DFT results

formula & case & theory & remark & result \\
\hline
oxygen vacancy near the Al2O3/GaN(0001) interface & 4.7 Å into the amorphous Al2O3 from interface 2, the N face, (000-1), of GaN against Al2O3, at a site bonded to 3 Al & TASK & one site in one model; the same calculation in HSE06 missed its lab check & +1/0 trap level above the GaN valence band edge 2.62 eV \\
oxygen vacancy near the SiO2/GaN(1-100) interface & 5.4 Å into the amorphous SiO2 from interface 2, at a site bonded to 2 Si & HSE06 & one site in one model; a metastable level; this method missed its lab check & +2/+1 trap level above the GaN valence band edge 1.11 eV; trap depth below the GaN conduction band edge, +2/+1 transition 2.10 eV; trap energy E_T − E_V for the +2/+1 transition, with respect to the a-SiO2 valence band 2.21 eV; separation between the amorphous SiO2 conduction-band edge and the +2/+1 trap level, E_C − E_t 5.26 eV; +1/0 trap level above the GaN valence band edge 0.26 eV; trap depth below the GaN conduction band edge, +1/0 transition 2.95 eV \\